First-principles data

Within HSE06, the (V_P + H_i) complex in cubic GaP (charge -1, spin 1/2, about Cs symmetry, nucleus: H with 1 Ga at 1.59 Å, part of the defect, 2.29 Å from the atom with the most spin) is found to have an isotropic ¹H hyperfine coupling a of -21.0 MHz, an axial ¹H hyperfine coupling b (A∥ = a + 2b) of 8.41 MHz, a net spin on the atom (in its Voronoi cell) of 0.087 electrons, a net s spin on the atom (in its PAW sphere) of -0.005 electrons and a net p spin on the atom (in its PAW sphere) of 0.003 electrons.
The (V_Ge + H_i) complex in alpha-quartz GeO2 (charge 0, spin 1/2, about C1 symmetry, nucleus: H with 1 O at 0.97 Å, part of the defect, 2.2 Å from the atom with the most spin) was studied in HSE06, where its isotropic ¹H hyperfine coupling a equals 0.34 MHz, its axial ¹H hyperfine coupling b (A∥ = a + 2b) equals 6.03 MHz and its net spin on the atom (in its Voronoi cell) equals -0.001 electrons.
Within DD-PBE0 on HSE06 geometries, the (Sc_Hf + H_i) complex in baddeleyite-type HfO2 (charge -1, spin 1/2, about C1 symmetry, nucleus: H with 1 O at 0.99 Å, 1 Hf at 2.35 Å and 1 Sc at 2.38 Å, part of the defect, 2.35 Å from the atom with the most spin) (remark: this charge is never the stable one) is found to have an isotropic ¹H hyperfine coupling a of -10.6 MHz, an axial ¹H hyperfine coupling b (A∥ = a + 2b) of 11.6 MHz and a net spin on the atom (in its Voronoi cell) of 0.175 electrons.